Simulation summary

Task: estimate the HSE06 hybrid DFT result for the (11-20) surface of Rb₄PtAs₂ (space group R-3m, No. 166) (t_film = 11.6 Å) (remark: doubtful: it includes the strain energy of another functional's geometry).
Answer: surface energy per unit area 0.23 J/m2

Task: estimate the DFT-LDA result for the (110) surface of Y₆AsN₂S₂ (space group C2/m, No. 12) (t_film = 10.6 Å) (remark: doubtful: it includes the strain energy of another functional's geometry).
Answer: surface energy per unit area 1.28 J/m2

Q: What does SevenNet-0 (machine-learned potential) give for the (100) surface of Ta4FeCo (space group I422) (9.0 Å film)?
A: The surface energy per unit area is 2.84 J/m2.

Q: What does MACE-MPA-0+D3(BJ) (machine-learned potential) give for the (100) surface of Al₆P₅Sb (space group C2, No. 5) (t_film = 5.9 Å)?
A: The surface energy per unit area is 1.08 J/m2.

Task: estimate the DFT (PBEsol) result for the (100) surface of B2NP (space group P-4m2) (7.2 Å film).
Answer: surface energy per unit area 1.53 J/m2

Task: estimate the r2SCAN+SOC result for the (110) surface of Mg₃ZrPt₂ (space group Pmc2₁, No. 26) (t_film = 3.7 Å) (remark: doubtful: it includes the strain energy of another functional's geometry).
Answer: surface energy per unit area 1.40 J/m2

Task: estimate the DFT (PBEsol) result for the (001) surface of LiCrGe₂O₆ (space group C2/c, No. 15) (t_film = 5.1 Å).
Answer: surface energy per unit area 1.29 J/m2

Q: What does DFT (PBEsol) give for the (001) surface of SrLa2SnO6 (space group P21/c) (6.0 Å film)?
A: The surface energy per unit area is 0.73 J/m2.

Q: What does r2SCAN meta-GGA give for the (100) surface of CaRuB (space group P4/nmm) (9.9 Å film)?
A: The surface energy per unit area is 1.39 J/m2.

Task: estimate the DFT (PBEsol) result for the (100) surface of Ti₄NiBi₂ (space group I4/mcm, No. 140) (t_film = 10.5 Å).
Answer: surface energy per unit area 1.50 J/m2

Q: What does PET-OMat-S (machine-learned potential) give for the (110) surface of TaCoAl₂ (space group P4/mmm, No. 123) (t_film = 10.0 Å)?
A: The surface energy per unit area is 1.97 J/m2.

Task: estimate the DFT-LDA result for the (010) surface of CaRh₂B₂ (space group Fddd, No. 70) (t_film = 9.2 Å) (remark: doubtful: it includes the strain energy of another functional's geometry).
Answer: surface energy per unit area 2.10 J/m2

Q: What does HSE06 hybrid DFT give for the (001) surface of NiCu8 (space group I4/mmm) (3.6 Å film) (remark: doubtful: it includes the strain energy of another functional's geometry)?
A: The surface energy per unit area is 1.52 J/m2.

Q: What does mBEEF give for the (001) surface of ZrPdSb (space group Pnma, No. 62) (t_film = 7.9 Å) (remark: doubtful: it includes the strain energy of another functional's geometry)?
A: The surface energy per unit area is 1.53 J/m2.

Task: estimate the r2SCAN meta-GGA result for the (100) surface of ScZrS (space group P4/nmm, No. 129) (t_film = 9.0 Å).
Answer: surface energy per unit area 1.45 J/m2

Task: estimate the DFT-LDA result for the (010) surface of Cs₂BeO₂ (space group C2/m, No. 12) (t_film = 11.7 Å) (remark: doubtful: it includes the strain energy of another functional's geometry).
Answer: surface energy per unit area 0.21 J/m2